Computed values

C6H12S2 in P-1 by r2SCAN+D3(BJ) -> volume per atom 10 Å3/atom
tetragonal GaVO4 in I41/amd by MS2 -> volume per atom 12 Å3/atom
tetragonal Ni5Al in P4/mmm by DFT (LDA) -> volume per atom 10 Å3/atom
hexagonal CoTiAl6 in P-6m2 by DFT-PBEsol -> volume per atom 16 Å3/atom